First-principles data

crystal, symmetry, case, method, remark, result
AcZn2PN4, I-42m, "neutral P vacancy, 32-atom cell, from the pure elements", MACE-MPA-0 (machine-learned potential), -, formation energy 11.6 eV
Ca2CrN3, P-1, "(100) surface, 9.4 Å film", hybrid DFT (HSE06), -, surface energy 1.1 J/m2
magnesium cadmium zinc oxide (MgCd₂Zn₂O₅), #8, "Ga_Zn center (site 2 of 2), 1 in 6", DFT (r2SCAN), -, substitution energy -0.9 eV
Ti-Nb-Ir compound Ti₄Nb₄Ir, #139, "(110)-oriented surface, 13.6 Å film", DFT (r2SCAN), -, mean distance to the nearest neighbour 2.688 Å; distance between the film's outermost nuclei 11.44 Å; shortest distance between two atoms 2.584 Å
(112̄0) YScAsTe surface, #160, 6.0 Å film, r2SCAN+D3(BJ)-ATM, -, density of states within about 0.2 eV of the Fermi level 0.571 states/eV per atom
Co-Ag compound Co₃Ag, #187, "(112̄0)-oriented surface, 7.7 Å film", DFT (r2SCAN), -, density of states within about 0.2 eV of the Fermi level 0.697 states/eV per atom; spin polarisation near the Fermi level -54.68 %; largest spin moment on one atom 2.105 μB
ZrGeO4, I41/a, "(101) surface, 4.4 Å film", DFT-LDA, -, ionization potential 7.1 eV
In4Sn4BiSb3, P-43m, -, DFT (r2SCAN), doubtful, density of states within about 0.4 eV of the Fermi level 0.334 states/eV per atom